{"formula": "Yb3Si5 on AlAs(001)", "xc": "r2SCAN with HSE06 band edges", "remark": "this method failed a lab check: a barrier's change between two contacts on one III–V crystal; this method failed a lab check: a barrier's change between two nitrides or other such compounds on Si or Ge", "electron Schottky barrier [eV]": 0.240, "hole Schottky barrier [eV]": 1.75}
{"formula": "1L-MoxW1−xSe2 (x = 0.5)/1L-HfSeS", "xc": "r2SCAN+rVV10 with HSE06 band edges", "remark": "this method failed a lab check: barrier for holes", "valence-band offset (bottom layer minus the top layer) [eV]": -0.671}
{"formula": "CoNi3", "sg": "Pmma", "case": "(0 1 0) surface plane", "xc": "DFT-r2SCAN", "surface energy σ [J m⁻²]": 2.55}
{"formula": "F-43m InSb(110) on Pnnm In4Te3(010)", "xc": "r2SCAN+rVV10", "work per unit area to separate the interface into two free surfaces [J m⁻²]": 0.365, "minimum distance across the interface d_min [angstrom]": 3.00, "interface dipole [eV]": 0.233}